First-principles data

PH3 adsorption complex on O-terminated TiN(111), with the O overlayer continuing the N sublattice at 1 ML and one third of its atoms bonded to H, molecular adsorption, coverage 1.08 nm⁻² | vdW-DF2 (remark: not checked against measurements; an idealized termination) | adsorbate binding energy Eb (more negative = stronger binding): -0.33 eV
SiH2Cl2 adsorbed at the hydroxylated (111) facet of bixbyite-structured In2O3 bearing 3.4 bridging OH groups per nm², molecular adsorption, coverage 0.56 nm⁻² | HSE06-D3//r2SCAN+rVV10 (remark: not checked against measurements; a bond of the surface opens) | adsorbate binding energy Eb (more negative = stronger binding): -1.87 eV
β-phase Si3N4(0001) with 6.0 OH and 6.0 NH per square nanometre and H2S adsorbed on it, molecular adsorption, coverage 0.67 nm⁻² | ωB97M-V//r2SCAN+rVV10 (remark: not checked against measurements; the surface is metastable, as it has a lower form) | adsorbate binding energy Eb (more negative = stronger binding): -0.32 eV
adsorbed SiBr2Cl2 on the Mo–Si-terminated t-MoSi2(110) surface (t = tetragonal) | RPBE//rev-vdW-DF2 (remark: the same calculation in rev-vdW-DF2 missed its lab check) | adsorption energy ΔE_ads (exothermic negative): -0.76 eV | formation energy (gas-phase reference states: HCl, SiH4, HBr, H2): -3.44 eV
SiMe3(NH2) adsorbed on α-cristobalite SiO2(101) with 4.9 single silanols per nm², coverage 0.61 per nm², intact | HSE06-D3//r2SCAN+rVV10 (remark: the same calculation in r2SCAN+rVV10 missed its lab check) | adsorbate binding energy Eb (more negative = stronger binding): -0.93 eV
Ni(acac)2 adsorbed on Al/Ni-terminated NiAl(110) precovered with 12.2 Al per nm², 1.64 nm² cell, acac: acetylacetonate | RPBE//rev-vdW-DF2 (remark: the same calculation in rev-vdW-DF2 missed its lab check on clean surfaces; an adsorbed state may be short-lived) | adsorption energy ΔE_ads (exothermic negative): -0.01 eV
H2S on the fully Si–H terminated Si(111) surface, molecular adsorption, coverage 0.87 nm⁻² | RPA+rSE@PBEsol//r2SCAN+rVV10 (remark: not checked against measurements) | adsorbate binding energy Eb (more negative = stronger binding): -0.12 eV
CH3Cl on the Si-terminated (110) surface of Mo3Si | r2SCAN+rVV10//rev-vdW-DF2 (remark: the same calculation in rev-vdW-DF2 missed its lab check) | adsorption energy ΔE_ads (exothermic negative): -0.57 eV | ΔE_form with CH4, HCl and H2 gases as the energy reference: 0.37 eV
Ir(C5H7O2)3 adsorbed on O-modified Ir(111) (5.0 O adatoms per nm²), 1.61 nm² cell, acac: acetylacetonate | rev-vdW-DF2 (remark: this method missed its lab check on clean surfaces) | adsorption energy ΔE_ads (exothermic negative): -1.65 eV | coverage-induced change in adsorption energy from the clean surface (positive if weaker): 0.57 eV
SF6 adsorption complex on OH-covered amorphous HfO2, with 6.7 OH groups/nm², molecular adsorption, coverage 0.84 nm⁻² | r2SCAN+rVV10 (remark: not checked against measurements; one small patch, and a learned potential made the glass) | adsorbate binding energy Eb (more negative = stronger binding): -0.48 eV
CH3Cl(ads) on Mo(110) | optB88-vdW//rev-vdW-DF2 (remark: the same calculation in rev-vdW-DF2 missed its lab check) | adsorption energy ΔE_ads (exothermic negative): -0.71 eV | ΔE_form with CH4, HCl and H2 gases as the energy reference: 0.12 eV
SiMe3(NMe2) adsorbed on bare monoclinic ZrO2(-111), coverage 0.75 per nm², intact | ωB97M-V//r2SCAN+rVV10 (remark: not checked against measurements) | adsorbate binding energy Eb (more negative = stronger binding): -1.46 eV
Si0.5Ge0.5(100)-(2×1) with H-capped dimers (one H per dimer atom) and adsorbed NO, molecular adsorption, coverage 0.82 nm⁻² | r2SCAN+rVV10 (remark: not checked against measurements; one random arrangement of the alloy; at best metastable, as a reacted form is lower in r2SCAN+rVV10) | adsorbate binding energy Eb (more negative = stronger binding): -0.23 eV
TiF4 adsorbed on bare NiSi(010), in the setting Pnma, whose b is the shortest axis, coverage 0.89 per nm², intact | rev-vdW-DF2 (remark: not checked against measurements; may include a relaxation of the slab itself; partly dissociated, with a bond stretched by over 18%; the thin slab distorts; the surface is metastable, as it has a lower form) | adsorbate binding energy Eb (more negative = stronger binding): -1.15 eV
NH2 adsorbate on a bare germanium (100) substrate, p(2×2) buckled-dimer surface, molecular adsorption, coverage 0.78 nm⁻² | rev-vdW-DF2//r2SCAN+rVV10 (remark: the same calculation in r2SCAN+rVV10 missed its lab check) | adsorbate binding energy Eb (more negative = stronger binding): -2.63 eV
CH2NH adsorbate on the Si termination of HfSi(210) (axis convention b < c < a) | RPBE//rev-vdW-DF2 (remark: the same calculation in rev-vdW-DF2 missed its lab check) | adsorption energy ΔE_ads (exothermic negative): -1.04 eV | ΔE_form with CH4, NH3 and H2 gases as the energy reference: 1.41 eV
c-C(CH2)CHCHCHCH/Ru(0001) | r2SCAN+rVV10//rev-vdW-DF2 (remark: the same calculation in rev-vdW-DF2 missed its lab check) | adsorption energy ΔE_ads (exothermic negative): -4.25 eV | E_f (vs. CH4(g), H2(g)): 4.59 eV
SiFI3 adspecies on the Si termination of tetragonal WSi2(112) | r2SCAN+rVV10//rev-vdW-DF2 (remark: the same calculation in rev-vdW-DF2 missed its lab check) | adsorption energy ΔE_ads (exothermic negative): -0.77 eV | formation energy (gas-phase reference states: HF, SiH4, HI, H2): -4.09 eV
SiHCl3 adsorbed on Co(0001) | r2SCAN+rVV10//rev-vdW-DF2 (remark: the same calculation in rev-vdW-DF2 missed its lab check; some starts fell apart, so it may be short-lived) | adsorption energy ΔE_ads (exothermic negative): -0.52 eV | ΔE_form with HCl, SiH4 and H2 gases as the energy reference: -3.06 eV
Zr(NEtMe)4 adsorbed on bare AlN(10-10), molecular adsorption, coverage 0.59 nm⁻² | r2SCAN+rVV10 (remark: not checked against measurements; partly dissociated, with a bond stretched by over 18%) | adsorbate binding energy Eb (more negative = stronger binding): -5.89 eV
AlH2(N(CH3)2) adsorbate on the Al/Co-terminated (110) surface of CoAl | RPBE//rev-vdW-DF2 (remark: the same calculation in rev-vdW-DF2 missed its lab check) | adsorption energy ΔE_ads (exothermic negative): -2.87 eV | formation energy referenced to solid Al and gas-phase CH4, NH3 and H2: -0.10 eV
NMe2Pr adsorbed on bare Cu(111), molecular adsorption, coverage 1.14 nm⁻² | vdW-DF2 (remark: the same calculation in r2SCAN+rVV10 missed its lab check) | adsorbate binding energy Eb (more negative = stronger binding): -0.67 eV
AlH2Cl adsorbed on the Al/Sc-terminated Al3Sc(111) surface | r2SCAN+rVV10//rev-vdW-DF2 (remark: the same calculation in rev-vdW-DF2 missed its lab check; some starts fell apart, so it may be short-lived) | adsorption energy ΔE_ads (exothermic negative): -1.90 eV | formation energy referenced to solid Al and gas-phase HCl and H2: -1.99 eV
ZrCl4 on chlorinated rutile TiO2(110) (2.6 terminal Cl and 2.6 bridging Cl per nm²), molecular adsorption, coverage 0.87 nm⁻² | rev-vdW-DF2//r2SCAN+rVV10 (remark: not checked against measurements; depends on the slab's thickness) | adsorbate binding energy Eb (more negative = stronger binding): -0.85 eV